With r²SCAN, we obtain for NdSO4Cl (space group No. 14) a hole mass (along a) of 0.83 m_e, a hole mass (along b) of 8.9 m_e and a hole mass (normal to the ab plane) of 9.0 m_e. Calculations on C12H12N2O5S (space group No. 2) with r²SCAN+rVV10 yield a hole mass (at 7° from a) of 2.9 m_e, a hole mass (at 10° from c) of 14 m_e and a hole mass (at 11° from the normal to the ac plane) of 21 m_e. Calculations on Os2RbCs3O8 (space group No. 164) with r²SCAN yield a hole mass (in the ab plane) of 22 m_e. With r²SCAN+rVV10, we obtain for GaLa3Se6 (space group No. 36) a hole mass (along c) of 0.65 m_e, a hole mass (along a) of 3.9 m_e and a hole mass (along b) of 6.4 m_e. Calculations on AgBaAsS3 (space group No. 12) with r²SCAN+rVV10 yield a hole mass (at 2° from c) of 1.0 m_e, a hole mass (along b) of 1.4 m_e and a hole mass (at 2° from the normal to the bc plane) of 1.7 m_e. Calculations on Sn2AlNaF8 (space group No. 2) with r²SCAN yield a hole mass (at 6° from c) of 2.2 m_e, a hole mass (at 20° from the normal to the bc plane) of 9.1 m_e and a hole mass (at 24° from the normal to the ac plane) of 28 m_e. With r²SCAN+rVV10, we obtain for Mg4MnSe5 (space group Cm) a hole mass (along a) of 1.7 m_e, a hole mass (normal to the ab plane) of 5.9 m_e and a hole mass (along b) of 7.2 m_e. Calculations on N2H8MnF6 (space group No. 186) with r²SCAN+U+rVV10 yield a hole mass (in the ab plane) of 27 m_e and a hole mass (along c) of 44 m_e. Calculations on OsPr3O7 (space group No. 63) with r²SCAN yield a hole mass (along b) of 8.5 m_e, a hole mass (along a) of 19 m_e and a hole mass (along c) of 49 m_e. With r²SCAN+rVV10, we obtain for Nd3K3P4S16 (space group No. 15) a hole mass (at 2° from a) of 4.7 m_e, a hole mass (along b) of 12 m_e and a hole mass (at 2° from the normal to the ab plane) of 21 m_e. Calculations on TiZr2Pb3O9 (space group No. 156) with r²SCAN yield a hole mass (in the ab plane) of 0.76 m_e and a hole mass (along c) of 0.96 m_e. Calculations on SrUO8Te2 (space group No. 12) with r²SCAN+rVV10 yield a hole mass (at 2° from a) of 1.1 m_e, a hole mass (at 2° from the normal to the ab plane) of 4.5 m_e and a hole mass (along b) of 5.0 m_e.